With r²SCAN ΔSCF on HSE06 geometries, we obtain for an O atom (bonded to 3 Al at 1.74 to 1.84 Å; 2.8 Å from the defect's centre; 5.1 Å into the amorphous Al2O3 from the interface at the Ga face (0001) of Al0.25Ga0.75N) at an O vacancy (charge 0; 3.2 Å into the amorphous Al2O3 from the interface at the N face (000-1) of Al0.25Ga0.75N) in a stack of Al2O3/Al0.25Ga0.75N(0001) interface (remark: atoms' shifts narrowly missed their lab check; one small model of the interface; the glass has partly ordered) a defect-induced shift in the O 1s binding energy of the same atom of -0.06 eV.